First-principles data

Calculations on CdSnO3 (cadmium metastannate) [C2/m, No. 12] (-2% (001) biaxial strain) with DFT (PBE) yield an energy relative to the unstrained structure of 5.524 meV per atom and a mean biaxial stress (tension positive) of -2.931 GPa.
With DFT (PBEsol), we obtain for CuPt-ordered In2PAs (+1% (0001) biaxial strain) an energy relative to the unstrained structure of 1.754 meV per atom and a mean biaxial stress (tension positive) of 1.212 GPa.
Calculations on CuAl2 [P-3m1, No. 164] (-2% (0001) biaxial strain) with EAM (force field) yield an energy relative to the unstrained structure of 10.38 meV per atom and a mean biaxial stress (tension positive) of -6.412 GPa.
Calculations on GeSi4C5 [Cm, No. 8] (+1.5% axial strain in the [010] direction) with DFT (PBE) yield an energy relative to the unstrained structure of 3.120 meV per atom and an applied uniaxial stress (σ > 0 for tension) of 6.226 GPa.
With EAM (force field), we obtain for TiCuAl4 [Amm2] (+1% biaxial strain in the (001) plane) an energy relative to the unstrained structure of 0.921 meV per atom and a mean biaxial stress (tension positive) of 0.882 GPa.
With DFT (PBE), we obtain for HfTiO4 (hafnium titanate) [P21/m, No. 11] (+2.4% biaxial (010) strain at constant perpendicular cell length) an energy relative to the unstrained structure of 10.33 meV per atom and a mean biaxial stress (tension positive) of 5.954 GPa.
With DFT-LDA, we obtain for Ge3Si [P-6m2, No. 187] (+1% axial strain in the [0001] direction) an energy relative to the unstrained structure of 1.153 meV per atom and an applied uniaxial stress (σ > 0 for tension) of 1.736 GPa.
With DFT (r2SCAN), we obtain for HfZrO4 (HZO) [Pc, No. 7] (+1% axial strain in the [100] direction) an energy relative to the unstrained structure of 0.848 meV per atom and an applied uniaxial stress (σ > 0 for tension) of 2.349 GPa.
With SevenNet-l3i5 (machine-learned potential), we obtain for SnSi3Ge4 [R3m, No. 160] (-0.75% (0001) biaxial strain) an energy relative to the unstrained structure of 1.025 meV per atom and a mean biaxial stress (tension positive) of -0.955 GPa.
Calculations on Ni4SiGe3 [Pmn21, No. 31] (+3% axial strain in the [001] direction) with DFT (PBEsol) (remark: doubtful) yield an energy relative to the unstrained structure of 3.155 meV per atom.
Calculations on Nb3Sr2BaO9 [P4/mmm, No. 123] (+1.6% (110) biaxial strain) with DFT (PBE) (remark: doubtful) yield an energy relative to the unstrained structure of 6.046 meV per atom.
Calculations on SnGe2SiO8 [C2, No. 5] (+1.5% (100) biaxial strain) with SevenNet-0 (machine-learned potential) yield an energy relative to the unstrained structure of 0.811 meV per atom and a mean biaxial stress (tension positive) of 0.501 GPa.
With PET-MAD-S 1.6+D3(BJ) (machine-learned potential), we obtain for AlGa3PAs3 [R3m, No. 160] (+2% (0001) biaxial strain) an energy relative to the unstrained structure of 8.375 meV per atom and a mean biaxial stress (tension positive) of 3.003 GPa.
With MACE-MPA-0 (machine-learned potential), we obtain for La2NiLiSb4 [P-4m2] (-2% biaxial strain in the (100) plane) an energy relative to the unstrained structure of 7.231 meV per atom and a mean biaxial stress (tension positive) of -2.341 GPa.
Calculations on Ga4Al2PAs5 [Cm] (+1.5% biaxial strain in the (100) plane) with GFN1-xTB (tight binding) yield an energy relative to the unstrained structure of 3.752 meV per atom and a mean biaxial stress (tension positive) of 1.737 GPa.
With PET-OMat-S (machine-learned potential), we obtain for InGa2N3 [I-4m2] (+1% uniaxial strain along [001]) an energy relative to the unstrained structure of 0.589 meV per atom and an applied uniaxial stress (σ > 0 for tension) of 1.439 GPa.